Computed values

Q: What does transition-state theory on rev-vdW-DF2//r2SCAN+rVV10 (no better than guessing on published processes) give for the initial uptake of tetrakis(dimethylamido)zirconium after the inhibitor (dimethylamino)trimethylsilane (100 Pa; a layer with a one-molecule gap in each cell wherever it stays) on bare TiN(100) versus hydroxylated monoclinic ZrO2(-111), with 4.5 bridging OH per nm² (precursor at 10 Pa) (remark: this method missed its lab check on sticking probabilities; first steps on ideal surfaces, not a film's selectivity; this approach missed its lab check on selectivity)?
A: The log₁₀(r(TiN(100))/r(ZrO2)), T = 150 °C is 8.6.